First-principles data

Task: estimate the ωB97M-V/SMD//B3LYP-D4 result for the aqueous cleavage of the Si-N bond of Si(NH2)2F-NH2 (a cluster model of silicon nitride) by water (helped by H3PO4) (3 further explicit waters, etchant at 1 mol/L, associative path) (remark: this method missed its lab check; the change with temperature is unreliable; another of the molecules may react from a side branch more easily; ωB97M-V's Si-N barriers are far below those from measured etch rates).
Answer: Δ‡G at 80 °C (greatest increase from the reactants or any preceding local minimum) 49.6 kJ mol⁻¹, log10 of the Eyring rate constant per bond (s⁻¹) at 80 °C and 1 M etchant 5.5, Δ‡G at 160 °C (greatest increase from the reactants or any preceding local minimum) 51.1 kJ mol⁻¹ and log10 of the Eyring rate constant per bond (s⁻¹) at 160 °C and 1 M etchant 6.8

Task: estimate the ωB97M-V/SMD//B3LYP-D4 result for Ge–Si bond cleavage in GeH$_2$(OH)-SiH$_3$ (a cluster model of SiGe) by NH$_2$O⁻ in aqueous solution (microsolvated by 3 extra waters, 1 mol/L etchant, associative route) (remark: this method missed its lab check; the change with temperature is unreliable; ωB97M-V's barriers for Ge and SiGe are far above those from measured etch rates).
Answer: Δ‡G at 80 °C (greatest increase from the reactants or any preceding local minimum) 90.6 kJ mol⁻¹ and log10 of the Eyring rate constant per bond (s⁻¹) at 80 °C and 1 M etchant -0.5